Task: estimate the rev-vdW-DF2 result for Ni2SbTe2 (P63/mmc).
Answer: electronic density of states near the Fermi level (within about 0.2 eV) 0.513 states/eV per atom

Q: What does BLYP give for Pd2Pt2GeSi (P-6m2)?
A: The electronic density of states near the Fermi level (within about 0.2 eV) is 0.556 states/eV per atom.

Task: estimate the optB88-vdW result for ScGe2InTe5 (P3m1) (pressurized to 2 GPa).
Answer: electronic density of states near the Fermi level (within about 0.2 eV) 0.414 states/eV per atom

Q: What does WC give for BaSnO2S (P4/mmm) (remark: doubtful)?
A: The electronic density of states near the Fermi level (within about 0.2 eV) is 0.124 states/eV per atom.

Q: What does TPSS give for Hf3TiN4 (Imm2)?
A: The electronic density of states near the Fermi level (within about 0.2 eV) is 0.276 states/eV per atom.

Q: What does PBEsol give for RuNiAl2 (Cmmm) (+2% [100] uniaxial strain)?
A: The electronic density of states near the Fermi level (within about 0.2 eV) is 0.245 states/eV per atom, the strain energy Es is 3.754 meV per atom and the uniaxial tensile stress (negative in compression) is 4.829 GPa.

Task: estimate the PBE result for gallium bismuthide (F-43m) (same cell size and shape as GaSb) (remark: doubtful).
Answer: electronic density of states near the Fermi level (within about 0.2 eV) 0.078 states/eV per atom

Task: estimate the r²SCAN result for β-diniobium nitride.
Answer: electronic density of states near the Fermi level (within about 0.2 eV) 0.361 states/eV per atom

Task: estimate the PBEsol result for MoVN2 (P4/mmm) (pressurized to 2.5 GPa).
Answer: electronic density of states near the Fermi level (within about 0.2 eV) 0.743 states/eV per atom

Task: estimate the PBEsol result for Nb3W2Mo2 (Fmm2) (+1.5% (001) biaxial strain).
Answer: electronic density of states near the Fermi level (within about 0.2 eV) 0.645 states/eV per atom, strain energy Es 6.815 meV per atom and mean in-plane stress σ∥ (positive = tensile) 4.890 GPa

Task: estimate the LDA result for NbReSe4 (P-6m2).
Answer: electronic density of states near the Fermi level (within about 0.2 eV) 0.783 states/eV per atom

Task: estimate the PBEsol result for Ta3CN2 (Amm2) (remark: doubtful: the average over energy may be far from the value at the Fermi level itself, and can even change the other way).
Answer: electronic density of states near the Fermi level (within about 0.2 eV) 0.221 states/eV per atom

Task: estimate the LDA result for WPCl (P-6m2).
Answer: electronic density of states near the Fermi level (within about 0.2 eV) 0.664 states/eV per atom

Task: estimate the r2SCAN+SOC result for PtSn4-type IrSn4 (-0.75% (001) biaxial strain) (remark: doubtful).
Answer: electronic density of states near the Fermi level (within about 0.2 eV) 0.386 states/eV per atom

Q: What does PBEsol give for a sheet of VOBr (on the lattice of TiOBr)?
A: The electronic density of states near the Fermi level (within about 0.2 eV) is 0.892 states/eV per atom, the spin polarization P close to the Fermi level is 99.69 % and the maximum site-projected spin moment is 1.859 μ_B.

Task: estimate the r²SCAN result for Al2Ti (Immm).
Answer: electronic density of states near the Fermi level (within about 0.2 eV) 0.869 states/eV per atom and mean Fermi speed 3.460 10⁵ m/s

Q: What does PBE give for Ag5CuSn2 (Pmm2) (-3% (100) biaxial strain)?
A: The electronic density of states near the Fermi level (within about 0.2 eV) is 0.275 states/eV per atom and the mean in-plane stress σ∥ (positive = tensile) is -3.602 GPa.

Q: What does LDA give for tungsten carbide (F-43m)?
A: The electronic density of states near the Fermi level (within about 0.2 eV) is 0.490 states/eV per atom and the mean Fermi speed is 4.520 10⁵ m/s.

Q: What does PBE give for TiPtSiGe (Pmn21) (+2% [100] uniaxial strain) (remark: doubtful: the average over energy may be far from the value at the Fermi level itself, and can even change the other way)?
A: The electronic density of states near the Fermi level (within about 0.2 eV) is 0.404 states/eV per atom.

Q: What does PBE give for Eu2SeTe (R-3m) (+1.6% (0001) biaxial strain) (remark: doubtful)?
A: The electronic density of states near the Fermi level (within about 0.2 eV) is 0.611 states/eV per atom and the spin polarization P close to the Fermi level is 86.99 %.

Task: estimate the rVV10 result for Pt2Si3C3Sn2 (P3m1) (-2.4% (11-20) biaxial strain).
Answer: electronic density of states near the Fermi level (within about 0.2 eV) 0.233 states/eV per atom, strain energy Es 15.48 meV per atom and mean in-plane stress σ∥ (positive = tensile) -6.815 GPa

Task: estimate the r²SCAN result for BaReO3 (Pm-3m).
Answer: electronic density of states near the Fermi level (within about 0.2 eV) 0.596 states/eV per atom

Task: estimate the PBEsol result for TiCoCuAl (P4mm).
Answer: electronic density of states near the Fermi level (within about 0.2 eV) 0.728 states/eV per atom and mean Fermi speed 2.831 10⁵ m/s

Task: estimate the PBE result for Cu2GeSiO6 (R3).
Answer: electronic density of states near the Fermi level (within about 0.2 eV) 0.899 states/eV per atom, spin polarization P close to the Fermi level -18.36 % and maximum site-projected spin moment 0.605 μ_B